Simulation summary

We ran DD-PBE0 on HSE06 geometries on the point defect Cu<sub>i</sub> in m-hafnium oxide (charge 0, spin 1/2, about C1 symmetry, nucleus: Hf with 7 O at 2.08 to 2.26 Å and 1 Cu at 2.70 Å, 2.7 Å from the atom with the most spin) (remark: hardly checked against measurements for such a metal; this charge is never the stable one; the orbital term is left out, and may be large; the isotropic part lacks core polarization) and found that its isotropic ¹⁷⁷Hf hyperfine coupling a is -2.98 MHz and its axial ¹⁷⁷Hf hyperfine coupling b (A∥ = a + 2b) is 4.02 MHz.
We ran TASK on an O vacancy close to the SiO<sub>2</sub>/GaN interface for the two polar orientations of GaN (1.8 Å into the amorphous SiO2 from interface 2, the N face, (000-1), of GaN against SiO2, at a site bonded to 1 Ga + 1 Si) (remark: one site in one model; a metastable level in HSE06; the defect moves or rebonds away from this site; not converged with the cell's size; the same calculation in HSE06 missed its lab check) and found that its transition level above valence band of GaN (+2/+1) is 2.39 eV and its transition level above valence band of GaN (+1/0) is 0.92 eV.
When a gain peak (mostly the O-H stretch of weakly hydrogen-bonded OH bonded to Si) in the infrared difference spectrum (after less before, reacting groups only, field normal to the surface, 20 cm-1 line width) of the step O-H* + O-MoCl4* → (O)2MoCl3* + HCl (earlier: MoCl5 binds at O-H and loses Cl as HCl) on amorphous SiO<sub>2</sub> with 4.1 OH/nm² (1.5 nm² surface cell) is calculated with r2SCAN+rVV10 (remark: not checked against measurements; one small patch, and a learned potential made the glass; the product may have lower forms), the infrared intensity gained (per cell, as that of one line of the same height) is 83 km/mol.
We ran PBEsol ΔSCF on r2SCAN+rVV10 geometries on a Br atom (bonded to Ge; one of 4 alike) of gaseous germanium tetrabromide (GeBr4) (free molecule) and found that its core-level Br 3d5/2 binding energy (from the vacuum level, calibrated to one measured line) is 76.38 eV and its core-level Br 3d5/2 binding-energy shift (relative to Br bonded to H in gaseous HBr) is -0.98 eV.
We ran PBE0-D3(BJ)//ωB97X-D3(BJ) on the gas-phase dissociative ionization e⁻ + Ti(NCO)(OMe)3 → Ti(OMe)3⁺ + NCO + 2 e⁻ (remark: not checked against measurements) and found that its thermochemical threshold energy at 0 K is 10.96 eV.
We ran r²SCAN on an O atom (bonded to 2 In, 1 Ga and 1 Zn at 1.86 to 2.50 Å) in a-In–Ga–Zn–O with cation ratio In:Ga:Zn = 2:2:1 (pristine structure from quench run 8) (remark: such values missed their lab check; a learned potential made the glass) and found that its quadrupole coupling C_Q of ¹⁷O is 5.83 MHz and its field-gradient asymmetry η is 0.51.
We ran r2SCAN+rVV10 on the reaction SiH4(g) → SiH3* + H* (dissociative adsorption; SiH3 goes to the As atom and H to the Ga atom) at the two atoms of one dimer (bare Ga and bare As) on clean GaAs(001)-c(4×4)α surface (central dimer of the block, 1.28 nm² surface cell) (remark: not checked against measurements) and found that its adsorption energy before reaction (negative if bound) is -0.34 eV and its reaction energy (from the separated reactants to the product) is -0.53 eV.
When gaseous GeMe(vinyl) (name: methyl(vinyl)germanium) is calculated with ωB97X-D3(BJ), the Hirshfeld charge on the Ge atom is 0.26 e, the Hirshfeld charge on the methyl ligand is -0.13 e and the Hirshfeld charge on the vinyl ligand is -0.13 e.